Calculated properties

According to r2SCAN+rVV10, orthorhombic Rb₂Ni₃Se₄ (space group No. 69) (remark: without LO-TO splitting) has a highest-frequency Γ mode without LO–TO splitting of 306 cm-1.
At the r2SCAN+rVV10 level, triclinic TlPbSCl (space group No. 2) (remark: without LO-TO splitting) shows a highest-frequency Γ mode without LO–TO splitting of 261 cm-1.
At the DFT-r2SCAN level, tetragonal CdBeSiO₄ (space group No. 82) (remark: without LO-TO splitting) shows a highest-frequency Γ mode without LO–TO splitting of 922 cm-1.
According to r2SCAN+rVV10, Cd2As3I (space group C2/c) (remark: without LO-TO splitting) has a highest-frequency Γ mode without LO–TO splitting of 265 cm-1.